Formula, Symmetry, System, Theory, Remark, Result
CaGaO(BO3), Ccc2, "(110) surface, ending in Ca over O and B, from the bulk band edges", HSE06, -, E_vac − E_VBM 6.76 eV
pyrite-type SiN₂, -, "C-for-N substitution, atomic chemical potentials pinned by the products of host decomposition", r2SCAN with HSE06 band edges, further charges may be stable, formation energy for EF in the middle of the band gap 1.09 eV
cubic boron nitride, -, S-for-N substitution neighboring an O-for-N substitution, PBE0, -, metastable (+2/+1) double donor level above the valence band 4.73 eV; metastable (+1/0) donor level above the valence band 4.69 eV
Ga₂Na₂GeO₆, #12, "antisite Ga on the Ge sublattice, under the most favorable growth conditions for the defect", r2SCAN with HSE06 band edges, further charges may be stable, charge-state 0 formation energy (EF at the VB maximum) 1.62 eV; charge-state -1 formation energy (EF at the VB maximum) 3.08 eV
MgCu₂SiSe₃S, #8, "F-for-S substitution, under the most favorable growth conditions for the defect", r2SCAN with HSE06 band edges, -, formation energy for EF in the middle of the band gap 2.22 eV
zinc telluride, #216, P-for-Te substitution neighboring a Cl-for-Te substitution, HSE06, the host may rearrange around Cl_Te–P_Te(-2), (0/−2) transition level above the valence band 2.07 eV; (0/−2) transition level below the conduction band 0.16 eV
LiNbO3-type lithium metatantalate, -, "(101̄0)-oriented surface, terminated by O over LiTaO, from the bulk band edges", HSE06, -, conduction band minimum below the vacuum level 3.38 eV
Sn₄Cu₄Y₃, #71, "(001)-oriented surface, terminated by YSn₂ over Y", r²SCAN, -, work function φ 4.42 eV